Simulation summary

With r2SCAN meta-GGA, we obtain for the (111) surface of Ba3 Ga2 N4 [Pnna] (outermost layer Ga, subsurface Ba, from the bulk band edges) a conduction band minimum below the vacuum level of 0.0 eV.
With HSE06 hybrid DFT, we obtain for the (010) surface of P1 S2 Sc1 Se2 [P-1] (outermost layer Se, subsurface S, from the bulk band edges) a conduction band minimum below the vacuum level of 4.6 eV.
Calculations on the (11-20) surface of Ag3 Bi1 S3 [R3c] (outermost layer Ag, subsurface AgS2, from the bulk band edges) with HSE06 hybrid DFT yield a conduction band minimum below the vacuum level of 3.8 eV.
Calculations on the (001) surface of Nb2 S11 Tl4 [P-1] (outermost layer S, subsurface Tl, from the bulk band edges) with r2SCAN+rVV10 yield a conduction band minimum below the vacuum level of 3.8 eV.
With r2SCAN meta-GGA, we obtain for the (30-1) surface of Cr2 Ni1 S4 [C2/m] (outermost layer 2 S, subsurface NiCr2, from the bulk band edges) a conduction band minimum below the vacuum level of 5.3 eV.
Calculations on the (110) surface of Cu1 F1 Na1 O4 S1 [C2/c] (outermost layer O, subsurface Na, from the bulk band edges) with r2SCAN meta-GGA yield a conduction band minimum below the vacuum level of 5.5 eV.
With HSE06 hybrid DFT, we obtain for the (0001) surface of 3R-GaSe (outermost layer Se, subsurface Ga, from the bulk band edges) a conduction band minimum below the vacuum level of 3.6 eV. Experiment gives GaSe (phase not stated) an electron affinity of 3.35 eV.
With r2SCAN+rVV10, we obtain for the (101) surface of Be1 Hg1 Te2 [I-42d] (outermost layer half a layer of Te, subsurface Hg, from the bulk band edges) a conduction band minimum below the vacuum level of 4.0 eV.